Relaxed structures from a DFT study of Y on Ga's site in GaAs (F-43m)

They can include metastable forms and reference structures, such as a clean host or a free molecule. Learned potentials proposed many of the starting structures, and made any amorphous part.

A periodic cell (As128Ga127Y), relaxed in HSE06:
256
Lattice="-11.3671 11.3671 11.3671 11.3671 -11.3671 11.3671 11.3671 11.3671 -11.3671" pbc="T T T"
Ga 11.376 8.471 -8.471
Ga 8.471 11.376 -8.471
As 7.106 7.106 -7.106
As 12.794 7.063 -7.062
As 9.946 9.946 -7.103
As 7.063 12.794 -7.063
Ga 5.685 5.686 -5.685
Ga 11.365 5.658 -5.658
Ga 8.525 8.525 -5.682
Ga 5.658 11.366 -5.657
As 7.111 4.267 -4.266
As 4.266 7.111 -4.266
As 9.947 7.103 -4.261
As 7.103 9.947 -4.261
As 12.789 4.247 -4.247
As 4.247 12.79 -4.247
Ga 5.692 2.846 -2.846
Ga 11.366 2.832 -2.832
Ga 17.049 2.842 -2.841
Ga 2.846 5.693 -2.846
Ga 8.528 5.686 -2.84
Ga 14.207 5.682 -2.839
Ga 5.685 8.528 -2.841
Ga 11.367 8.525 -2.842
Ga 2.832 11.366 -2.832
Ga 8.525 11.367 -2.842
Ga 5.681 14.208 -2.838
Ga 2.841 17.049 -2.841
As 1.571 1.57 -1.571
As 7.104 1.422 -1.422
As 12.79 1.417 -1.417
As 18.47 1.421 -1.421
As 4.304 4.304 -1.427
As 9.946 4.262 -1.419
As 15.628 4.264 -1.42
As 1.422 7.105 -1.422
As 7.12 7.12 -1.422
As 12.786 7.105 -1.421
As 4.262 9.946 -1.42
As 9.95 9.95 -1.423
As 1.417 12.79 -1.417
As 7.105 12.787 -1.421
As 4.264 15.628 -1.42
As 1.421 18.47 -1.421
Y -0.001 0.002 0.003
Ga 5.685 0 0
Ga 11.367 0 0
Ga 17.049 0 0
Ga 8.524 2.842 0
Ga 14.209 2.842 0.001
Ga 2.895 2.896 -0.009
Ga 0 5.686 0
Ga 5.709 5.71 0.001
Ga 11.367 5.684 0
Ga 2.842 8.525 0
Ga 8.534 8.535 0.001
Ga 0 11.367 0
Ga 5.683 11.367 0
Ga 2.842 14.21 0
Ga 0 17.049 0
As 7.104 -1.422 1.422
As 12.79 -1.417 1.417
As 18.47 -1.421 1.422
As 4.263 1.422 1.422
As 9.944 1.417 1.417
As 15.629 1.422 1.422
As 1.421 4.264 1.422
As 7.106 4.264 1.42
As 12.788 4.262 1.42
As -1.422 7.105 1.422
As 4.264 7.106 1.42
As 9.947 7.105 1.421
As 1.417 9.944 1.417
As 7.105 9.948 1.421
As -1.417 12.79 1.417
As 4.262 12.788 1.42
As 1.422 15.63 1.422
As -1.421 18.471 1.421
As 1.571 -1.572 1.571
As -1.573 1.573 1.572
Ga 5.692 -2.846 2.846
Ga 11.366 -2.832 2.833
Ga 17.049 -2.842 2.842
Ga 8.524 0 2.842
Ga 14.209 0 2.843
Ga 5.685 2.842 2.842
Ga 11.368 2.833 2.833
Ga 17.041 2.846 2.846
Ga -2.846 5.693 2.846
Ga 2.842 5.686 2.842
Ga 8.526 5.682 2.839
Ga 14.206 5.686 2.841
Ga 0 8.525 2.843
Ga 5.682 8.527 2.839
Ga 11.367 8.525 2.843
Ga -2.833 11.366 2.833
Ga 2.832 11.368 2.833
Ga 8.525 11.367 2.843
Ga 0 14.21 2.842
Ga 5.685 14.206 2.841
Ga -2.841 17.049 2.842
Ga 2.846 17.042 2.846
Ga 2.895 -0.01 2.896
Ga -0.009 2.896 2.896
As 12.789 -4.247 4.247
As 9.945 4.247 4.247
As 4.247 9.945 4.247
As -4.247 12.79 4.247
As 7.111 -4.266 4.267
As 4.304 -1.427 4.305
As 9.946 -1.42 4.262
As 15.628 -1.42 4.264
As 1.422 1.422 4.264
As 7.106 1.42 4.264
As 12.788 1.42 4.262
As -1.427 4.305 4.304
As 4.261 4.262 4.262
As 15.623 4.267 4.267
As -4.267 7.111 4.267
As 1.42 7.106 4.264
As 7.101 7.101 4.257
As 12.787 7.103 4.261
As -1.42 9.946 4.262
As 9.945 9.946 4.263
As 1.42 12.788 4.262
As 7.103 12.787 4.261
As -1.42 15.628 4.264
As 4.266 15.623 4.267
Ga 5.685 -5.685 5.686
Ga 11.365 -5.657 5.658
Ga 2.846 -2.846 5.693
Ga 8.528 -2.841 5.686
Ga 14.208 -2.839 5.682
Ga 0 0 5.686
Ga 5.709 0.002 5.71
Ga 11.367 0 5.684
Ga -2.846 2.846 5.693
Ga 2.842 2.843 5.686
Ga 8.526 2.839 5.682
Ga 14.206 2.841 5.686
Ga -5.686 5.686 5.686
Ga 0.001 5.71 5.71
Ga 5.682 5.682 5.682
Ga 11.368 5.658 5.658
Ga -2.841 8.528 5.686
Ga 2.839 8.527 5.682
Ga 8.521 8.521 5.675
Ga -5.658 11.366 5.658
Ga 0 11.367 5.684
Ga 5.658 11.369 5.658
Ga -2.839 14.208 5.682
Ga 2.841 14.206 5.686
As 7.106 -7.106 7.106
As 12.794 -7.062 7.063
As 4.266 -4.266 7.111
As 9.947 -4.261 7.104
As 1.421 -1.422 7.105
As 7.12 -1.422 7.12
As 12.787 -1.421 7.105
As -1.422 1.422 7.105
As 4.264 1.42 7.106
As 9.947 1.421 7.106
As -4.267 4.267 7.111
As 1.42 4.264 7.106
As 7.1 4.256 7.101
As 12.787 4.261 7.103
As -7.106 7.106 7.106
As -1.423 7.121 7.121
As 4.256 7.101 7.101
As 9.939 7.063 7.063
As -4.261 9.947 7.103
As 1.421 9.948 7.106
As 7.063 9.94 7.063
As -7.063 12.795 7.063
As -1.421 12.787 7.105
As 4.261 12.787 7.104
Ga 11.376 -8.471 8.472
Ga 8.525 -5.682 8.525
Ga 5.685 -2.841 8.529
Ga 11.367 -2.842 8.525
Ga 2.842 0 8.525
Ga 8.534 0.001 8.535
Ga 0 2.842 8.525
Ga 5.681 2.839 8.527
Ga 11.367 2.843 8.525
Ga -2.841 5.686 8.529
Ga 2.839 5.682 8.527
Ga 8.521 5.675 8.521
Ga -5.682 8.525 8.525
Ga 0.001 8.535 8.535
Ga 5.675 8.521 8.521
Ga 11.358 8.471 8.471
Ga -8.471 11.376 8.471
Ga -2.843 11.367 8.525
Ga 2.842 11.367 8.525
Ga 8.472 11.357 8.472
As 9.798 9.797 9.797
As 9.946 -7.103 9.946
As 7.103 -4.261 9.947
As 4.261 -1.419 9.946
As 1.417 1.417 9.944
As 7.105 1.421 9.948
As 4.247 4.247 9.945
As -1.42 4.262 9.946
As 9.945 4.263 9.946
As -4.261 7.103 9.947
As 1.421 7.105 9.948
As 7.063 7.063 9.94
As -7.103 9.946 9.946
As 4.262 9.946 9.946
As 9.95 -1.423 9.95
As -1.423 9.95 9.951
Ga 8.47 -8.47 11.376
Ga 5.657 -5.657 11.366
Ga 2.832 -2.832 11.366
Ga 8.525 -2.842 11.367
Ga 0 0 11.367
Ga 5.683 0 11.367
Ga -2.833 2.833 11.366
Ga 2.832 2.833 11.369
Ga 8.525 2.843 11.367
Ga -5.658 5.658 11.366
Ga 0 5.684 11.367
Ga 5.658 5.658 11.369
Ga -8.471 8.471 11.376
Ga -2.843 8.525 11.368
Ga 2.842 8.525 11.367
Ga 8.471 8.472 11.358
As 7.063 -7.062 12.795
As 4.246 -4.247 12.79
As 1.417 -1.417 12.79
As 7.105 -1.421 12.787
As -1.417 1.417 12.79
As 4.262 1.42 12.788
As -4.247 4.247 12.79
As 1.419 4.262 12.788
As 7.103 4.261 12.787
As -7.063 7.063 12.795
As -1.421 7.105 12.787
As 4.261 7.103 12.787
Ga 5.681 -2.838 14.208
Ga 2.842 0 14.21
Ga 0 2.842 14.21
Ga 5.685 2.841 14.206
Ga -2.839 5.682 14.208
Ga 2.84 5.686 14.206
As 4.264 -1.42 15.629
As 1.422 1.422 15.63
As -1.42 4.264 15.629
As 4.266 4.267 15.624
Ga 2.841 -2.842 17.049
Ga 0 0 17.049
Ga -2.842 2.842 17.049
Ga 2.846 2.846 17.042
As 1.421 -1.421 18.471
As -1.422 1.422 18.471

A periodic cell (As128Ga127Y), relaxed in DD-r2SCAN (8.6% exact exchange):
256
Lattice="-11.3151 11.3151 11.3151 11.3151 -11.3151 11.3151 11.3151 11.3151 -11.3151" pbc="T T T"
Ga 11.324 8.431 -8.431
Ga 8.431 11.325 -8.431
As 7.073 7.073 -7.073
As 9.9 9.9 -7.07
As 12.735 7.029 -7.029
As 7.029 12.736 -7.029
Ga 5.659 5.659 -5.659
Ga 8.486 8.486 -5.655
Ga 11.313 5.631 -5.631
Ga 5.631 11.314 -5.631
As 7.078 4.247 -4.247
As 12.73 4.227 -4.227
As 4.246 7.079 -4.247
As 9.901 7.071 -4.241
As 7.07 9.901 -4.241
As 4.226 12.731 -4.227
Ga 5.666 2.833 -2.833
Ga 11.313 2.819 -2.819
Ga 16.97 2.829 -2.829
Ga 2.833 5.667 -2.833
Ga 8.489 5.659 -2.827
Ga 14.142 5.656 -2.825
Ga 5.659 8.489 -2.827
Ga 11.315 8.486 -2.829
Ga 2.819 11.314 -2.819
Ga 8.485 11.315 -2.829
Ga 5.655 14.143 -2.825
Ga 2.828 16.971 -2.829
As 1.566 1.567 -1.567
As 7.072 1.415 -1.415
As 12.731 1.41 -1.41
As 18.385 1.415 -1.415
As 9.9 4.242 -1.413
As 15.556 4.244 -1.413
As 4.285 4.286 -1.421
As 1.415 7.072 -1.415
As 7.088 7.088 -1.415
As 12.728 7.073 -1.414
As 4.242 9.901 -1.413
As 9.904 9.905 -1.416
As 1.41 12.731 -1.41
As 7.072 12.728 -1.414
As 4.244 15.557 -1.413
As 1.414 18.386 -1.415
Y 0 0 0
Ga 5.659 0 0
Ga 11.314 0 0
Ga 16.97 0 0
Ga 8.485 2.829 0
Ga 14.144 2.829 0
Ga 2.883 2.884 -0.009
Ga -0.001 5.66 0
Ga 5.683 5.684 0.002
Ga 11.314 5.657 0
Ga 2.829 8.486 0
Ga 8.495 8.496 0.001
Ga -0.001 11.315 0
Ga 5.657 11.315 0
Ga 2.829 14.144 0
Ga -0.001 16.971 0
As 7.072 -1.415 1.415
As 12.731 -1.41 1.41
As 18.385 -1.415 1.415
As 4.244 1.415 1.415
As 9.898 1.41 1.41
As 15.557 1.415 1.415
As 1.414 4.245 1.415
As 7.073 4.244 1.414
As 12.729 4.242 1.413
As -1.416 7.072 1.415
As 4.244 7.074 1.414
As 9.901 7.073 1.415
As 1.41 9.899 1.41
As 7.072 9.902 1.415
As -1.411 12.731 1.41
As 4.242 12.729 1.413
As 1.415 15.558 1.415
As -1.416 18.385 1.415
As 1.567 -1.567 1.568
As -1.567 1.567 1.567
Ga 5.666 -2.833 2.833
Ga 11.313 -2.819 2.819
Ga 16.97 -2.829 2.829
Ga 8.485 0 2.83
Ga 14.144 0 2.83
Ga 5.659 2.829 2.829
Ga 11.316 2.819 2.819
Ga 16.963 2.833 2.833
Ga -2.834 5.667 2.833
Ga 2.828 5.659 2.829
Ga 8.487 5.656 2.826
Ga 14.14 5.66 2.828
Ga -0.001 8.486 2.83
Ga 5.655 8.488 2.826
Ga 11.314 8.486 2.83
Ga -2.82 11.314 2.819
Ga 2.819 11.316 2.819
Ga 8.485 11.315 2.83
Ga 0 14.144 2.83
Ga 5.659 14.141 2.828
Ga -2.829 16.971 2.829
Ga 2.833 16.963 2.833
Ga 2.883 -0.009 2.884
Ga -0.01 2.884 2.884
As 7.078 -4.247 4.247
As 12.73 -4.227 4.227
As 9.9 -1.413 4.243
As 15.556 -1.414 4.245
As 1.414 1.415 4.245
As 7.073 1.414 4.245
As 12.729 1.413 4.243
As 4.241 4.242 4.242
As 9.899 4.227 4.227
As 15.551 4.247 4.247
As -4.248 7.079 4.247
As 1.413 7.074 4.245
As 7.067 7.068 4.237
As 12.728 7.071 4.242
As -1.414 9.901 4.243
As 4.226 9.899 4.227
As 9.899 9.9 4.243
As -4.228 12.731 4.227
As 1.413 12.729 4.243
As 7.07 12.729 4.242
As -1.414 15.557 4.245
As 4.246 15.552 4.247
As 4.285 -1.421 4.286
As -1.421 4.286 4.286
Ga 11.313 -5.631 5.631
Ga 11.316 5.631 5.631
Ga 8.481 8.482 5.649
Ga -5.632 11.314 5.631
Ga 5.631 11.317 5.631
Ga 5.659 -5.659 5.66
Ga 2.833 -2.833 5.667
Ga 8.489 -2.828 5.66
Ga 14.142 -2.826 5.656
Ga -0.001 0 5.66
Ga 5.683 0.002 5.684
Ga 11.314 0 5.658
Ga -2.834 2.833 5.667
Ga 2.828 2.829 5.66
Ga 8.487 2.826 5.656
Ga 14.14 2.828 5.66
Ga -5.66 5.659 5.66
Ga 0.001 5.684 5.684
Ga 5.655 5.656 5.656
Ga -2.828 8.489 5.66
Ga 2.825 8.488 5.656
Ga -0.001 11.315 5.658
Ga -2.826 14.143 5.656
Ga 2.827 14.141 5.66
As 12.735 -7.029 7.03
As 9.894 7.029 7.03
As 7.029 9.894 7.03
As -7.03 12.736 7.03
As 7.073 -7.073 7.073
As 4.246 -4.247 7.079
As 9.901 -4.241 7.071
As 1.415 -1.415 7.073
As 7.088 -1.416 7.088
As 12.728 -1.414 7.073
As -1.416 1.415 7.073
As 4.244 1.414 7.074
As 9.901 1.414 7.073
As -4.248 4.247 7.079
As 1.413 4.244 7.074
As 7.067 4.237 7.068
As 12.728 4.242 7.071
As -7.074 7.073 7.073
As -1.416 7.088 7.088
As 4.236 7.068 7.068
As -4.242 9.901 7.071
As 1.414 9.902 7.073
As -1.415 12.728 7.073
As 4.241 12.729 7.071
Ga 11.324 -8.431 8.432
Ga 11.305 8.432 8.432
Ga -8.432 11.325 8.432
Ga 8.431 11.306 8.432
Ga 8.486 -5.656 8.486
Ga 5.659 -2.828 8.49
Ga 11.315 -2.829 8.486
Ga 2.829 0 8.486
Ga 8.495 0.001 8.496
Ga -0.001 2.829 8.486
Ga 5.655 2.826 8.488
Ga 11.314 2.829 8.486
Ga 8.481 5.648 8.482
Ga -2.828 5.66 8.49
Ga 2.825 5.656 8.488
Ga -5.656 8.486 8.486
Ga 0.001 8.496 8.496
Ga 5.648 8.482 8.482
Ga -2.83 11.315 8.486
Ga 2.829 11.315 8.486
As 9.747 9.748 9.748
As 9.9 -7.07 9.9
As 7.07 -4.242 9.902
As 4.242 -1.413 9.901
As 9.904 -1.416 9.905
As 1.41 1.41 9.899
As 7.072 1.414 9.902
As -1.414 4.242 9.901
As 4.226 4.227 9.9
As 9.899 4.243 9.9
As 7.029 7.029 9.894
As -4.242 7.071 9.902
As 1.414 7.073 9.902
As -7.071 9.9 9.9
As -1.417 9.905 9.905
As 4.242 9.9 9.9
Ga 8.431 -8.432 11.325
Ga 5.631 -5.631 11.314
Ga 2.818 -2.819 11.314
Ga 8.485 -2.829 11.316
Ga -0.001 0 11.315
Ga 5.657 0 11.315
Ga -2.82 2.819 11.314
Ga 2.818 2.819 11.316
Ga 8.485 2.829 11.315
Ga -5.632 5.631 11.314
Ga 5.631 5.631 11.317
Ga -0.001 5.658 11.315
Ga -8.432 8.432 11.325
Ga 8.431 8.431 11.306
Ga -2.83 8.486 11.316
Ga 2.829 8.486 11.315
As 7.029 -7.029 12.736
As 4.226 -4.227 12.731
As 1.41 -1.41 12.732
As 7.072 -1.414 12.728
As -1.411 1.41 12.732
As 4.242 1.413 12.73
As -4.227 4.227 12.731
As 1.413 4.242 12.73
As 7.07 4.242 12.729
As -7.03 7.029 12.736
As -1.415 7.073 12.728
As 4.241 7.071 12.729
Ga 5.655 -2.826 14.143
Ga 2.829 0 14.145
Ga 0 2.829 14.145
Ga 5.659 2.828 14.141
Ga -2.826 5.656 14.143
Ga 2.827 5.66 14.141
As 4.244 -1.414 15.557
As 1.414 1.415 15.558
As -1.414 4.244 15.557
As 4.246 4.247 15.552
Ga 2.828 -2.829 16.971
Ga -0.001 0 16.971
Ga -2.829 2.829 16.971
Ga 2.833 2.833 16.964
As 1.414 -1.415 18.386
As -1.416 1.415 18.386

A periodic cell (As128Ga127Y), relaxed in r2SCAN:
256
Lattice="-11.3357 11.3357 11.3357 11.3357 -11.3357 11.3357 11.3357 11.3357 -11.3357" pbc="T T T"
Ga 11.345 8.447 -8.447
Ga 8.446 11.346 -8.447
As 7.086 7.086 -7.086
As 9.918 9.918 -7.083
As 12.759 7.042 -7.042
As 7.041 12.759 -7.042
Ga 5.669 5.67 -5.67
Ga 8.501 8.502 -5.666
Ga 11.334 5.641 -5.641
Ga 5.641 11.334 -5.641
As 7.091 4.255 -4.255
As 4.254 7.091 -4.255
As 12.753 4.235 -4.234
As 9.919 7.084 -4.249
As 7.083 9.919 -4.249
As 4.234 12.754 -4.234
Ga 5.677 2.838 -2.838
Ga 11.334 2.824 -2.824
Ga 17.001 2.834 -2.834
Ga 2.838 5.677 -2.838
Ga 8.504 5.67 -2.833
Ga 14.168 5.666 -2.831
Ga 5.669 8.505 -2.832
Ga 11.335 8.501 -2.834
Ga 2.824 11.335 -2.824
Ga 8.501 11.336 -2.834
Ga 5.665 14.168 -2.831
Ga 2.833 17.002 -2.834
As 1.568 1.568 -1.568
As 7.085 1.418 -1.417
As 12.754 1.413 -1.412
As 18.419 1.417 -1.417
As 4.293 4.293 -1.423
As 9.918 4.25 -1.416
As 15.584 4.252 -1.416
As 1.417 7.085 -1.417
As 7.1 7.101 -1.418
As 12.751 7.086 -1.417
As 4.249 9.919 -1.416
As 9.922 9.923 -1.419
As 1.412 12.755 -1.412
As 7.085 12.751 -1.417
As 4.251 15.585 -1.416
As 1.417 18.419 -1.417
Y -0.001 0.001 0.002
Ga 5.669 0 0
Ga 11.335 0 0
Ga 17.001 0 0
Ga 8.501 2.834 0
Ga 14.17 2.834 0
Ga 2.888 2.888 -0.01
Ga -0.001 5.67 0
Ga 5.694 5.694 0.002
Ga 11.335 5.668 0
Ga 2.834 8.501 0
Ga 8.511 8.511 0.001
Ga -0.001 11.336 0
Ga 5.667 11.336 0
Ga 2.834 14.17 0
Ga -0.001 17.002 0
As 7.085 -1.418 1.418
As 12.754 -1.413 1.413
As 18.419 -1.417 1.418
As 4.251 1.417 1.418
As 9.916 1.413 1.413
As 15.586 1.418 1.418
As 1.417 4.252 1.418
As 7.086 4.252 1.416
As 12.752 4.25 1.416
As -1.418 7.085 1.418
As 4.251 7.086 1.416
As 9.919 7.086 1.417
As 1.412 9.917 1.413
As 7.085 9.92 1.417
As -1.413 12.755 1.413
As 4.249 12.753 1.416
As 1.417 15.586 1.418
As -1.418 18.419 1.418
As 1.568 -1.569 1.568
As -1.57 1.569 1.57
Ga 5.677 -2.838 2.839
Ga 11.334 -2.824 2.824
Ga 17.001 -2.834 2.834
Ga 8.501 0 2.835
Ga 14.17 0 2.835
Ga 5.669 2.834 2.834
Ga 11.336 2.824 2.825
Ga 16.994 2.838 2.839
Ga -2.839 5.677 2.839
Ga 2.833 5.669 2.834
Ga 8.502 5.666 2.831
Ga 14.166 5.67 2.833
Ga -0.001 8.501 2.835
Ga 5.665 8.503 2.831
Ga 11.335 8.501 2.835
Ga -2.825 11.335 2.824
Ga 2.824 11.337 2.825
Ga 8.501 11.335 2.835
Ga 0 14.17 2.835
Ga 5.669 14.166 2.833
Ga -2.835 17.002 2.834
Ga 2.838 16.994 2.839
Ga 2.888 -0.01 2.888
Ga -0.011 2.889 2.889
As 12.753 -4.235 4.235
As 4.249 4.25 4.25
As 9.917 4.235 4.235
As 7.08 7.081 4.245
As 12.751 7.084 4.25
As 4.234 9.917 4.235
As -4.235 12.754 4.235
As 7.083 12.752 4.25
As 7.091 -4.255 4.255
As 4.293 -1.423 4.294
As 9.918 -1.416 4.25
As 15.584 -1.416 4.252
As 1.417 1.417 4.252
As 7.086 1.416 4.252
As 12.752 1.416 4.25
As -1.424 4.294 4.294
As 15.579 4.255 4.255
As -4.255 7.091 4.255
As 1.416 7.086 4.252
As -1.416 9.919 4.25
As 9.917 9.918 4.251
As 1.415 12.753 4.25
As -1.417 15.585 4.252
As 4.254 15.58 4.255
Ga 11.334 -5.641 5.642
Ga 11.337 5.642 5.642
Ga -5.642 11.334 5.642
Ga 5.641 11.337 5.642
Ga 5.669 -5.67 5.67
Ga 2.838 -2.838 5.677
Ga 8.504 -2.833 5.67
Ga 14.168 -2.831 5.666
Ga -0.001 0 5.67
Ga 5.694 0.001 5.694
Ga 11.335 0 5.668
Ga -2.839 2.838 5.677
Ga 2.833 2.834 5.67
Ga 8.502 2.831 5.666
Ga 14.166 2.833 5.67
Ga -5.67 5.67 5.67
Ga 0.001 5.694 5.695
Ga 5.665 5.666 5.666
Ga -2.833 8.505 5.67
Ga 2.83 8.503 5.666
Ga 8.497 8.497 5.659
Ga -0.001 11.336 5.668
Ga -2.831 14.168 5.666
Ga 2.832 14.166 5.67
As 12.759 -7.042 7.042
As 9.912 7.042 7.043
As 7.042 9.912 7.043
As -7.043 12.759 7.042
As 7.086 -7.086 7.086
As 4.254 -4.255 7.092
As 9.919 -4.249 7.084
As 1.417 -1.418 7.085
As 7.1 -1.418 7.101
As 12.751 -1.417 7.086
As -1.418 1.418 7.085
As 4.252 1.416 7.087
As 9.919 1.417 7.086
As 7.08 4.244 7.081
As 12.751 4.249 7.084
As -4.255 4.255 7.092
As 1.416 4.252 7.087
As -7.087 7.086 7.086
As -1.419 7.101 7.101
As 4.244 7.081 7.081
As -4.25 9.919 7.084
As 1.416 9.92 7.086
As -1.417 12.751 7.086
As 4.249 12.752 7.084
Ga 11.345 -8.447 8.448
Ga 11.325 8.447 8.448
Ga -8.448 11.346 8.448
Ga 8.447 11.325 8.448
Ga 8.501 -5.666 8.502
Ga 5.669 -2.833 8.505
Ga 11.335 -2.835 8.501
Ga 2.834 0 8.501
Ga 8.511 0.001 8.512
Ga -0.001 2.834 8.501
Ga 5.665 2.831 8.503
Ga 11.335 2.834 8.501
Ga -2.833 5.67 8.505
Ga 2.83 5.666 8.503
Ga 8.497 5.659 8.498
Ga -5.667 8.502 8.502
Ga 0 8.511 8.512
Ga 5.658 8.497 8.498
Ga -2.835 11.336 8.501
Ga 2.834 11.335 8.501
As 9.768 9.768 9.768
As 9.918 -7.084 9.919
As 7.083 -4.249 9.92
As 4.249 -1.416 9.919
As 9.922 -1.419 9.923
As 1.412 1.413 9.917
As 7.085 1.417 9.92
As 4.234 4.235 9.918
As -1.416 4.25 9.919
As 9.917 4.25 9.918
As 7.042 7.042 9.912
As -4.25 7.084 9.92
As 1.416 7.086 9.92
As -7.084 9.918 9.918
As -1.42 9.923 9.923
As 4.25 9.918 9.918
Ga 8.446 -8.447 11.346
Ga 5.641 -5.641 11.334
Ga 2.824 -2.824 11.335
Ga 8.501 -2.834 11.336
Ga -0.001 0 11.336
Ga 5.667 0 11.336
Ga -2.825 2.824 11.335
Ga 2.824 2.824 11.337
Ga 8.501 2.834 11.336
Ga -5.642 5.641 11.334
Ga 5.641 5.642 11.337
Ga -0.001 5.668 11.336
Ga -8.448 8.447 11.346
Ga 8.447 8.448 11.326
Ga -2.835 8.501 11.336
Ga 2.834 8.501 11.336
As 7.041 -7.042 12.759
As 4.234 -4.235 12.754
As 1.412 -1.413 12.755
As 7.085 -1.417 12.752
As -1.413 1.413 12.755
As 4.249 1.416 12.753
As -4.235 4.235 12.754
As 7.083 4.249 12.752
As 1.415 4.25 12.753
As -7.043 7.042 12.759
As -1.417 7.086 12.752
As 4.249 7.084 12.752
Ga 5.665 -2.831 14.169
Ga 2.834 0 14.17
Ga 0 2.834 14.17
Ga 5.669 2.833 14.167
Ga -2.831 5.666 14.169
Ga 2.832 5.67 14.167
As 4.251 -1.416 15.585
As 1.417 1.418 15.586
As -1.417 4.252 15.585
As 4.254 4.255 15.58
Ga 2.833 -2.834 17.002
Ga -0.001 0 17.002
Ga -2.834 2.834 17.002
Ga 2.838 2.838 16.994
As 1.417 -1.417 18.419
As -1.418 1.417 18.419
